{"formula": "orthorhombic Al4Cu2Ir", "sg": "Cmmm", "case": "193Ir Mössbauer spectroscopy", "xc": "r2SCAN", "isomeric shift of iridium referred to Ir metal [mm/s]": 0.02}